Calculated properties

## WTi2SiC4 in P3m1
DFT-PBEsol results
stiffness matrix element C33: 294.1 GPa
stiffness matrix element C44: 43.75 GPa
Poisson's ratio (Voigt–Reuss–Hill average): 0.366
polycrystalline longitudinal sound velocity: 6.772 km s⁻¹
S-wave velocity of the polycrystalline material: 3.117 km s⁻¹
θ<sub>D</sub>^el: 454.6 K